Calculated properties

Q: What does RPBE give for PtAl2 [Fm-3m] (fluorite-type structure, in hydrostatic tension) (remark: past the first instability in r2SCAN)?
A: The stress under hydrostatic tension at 12% mean linear strain is 18.6 GPa, the stress under hydrostatic tension at 14% mean linear strain is 18.6 GPa and the stress under hydrostatic tension at 16% mean linear strain is 18.1 GPa.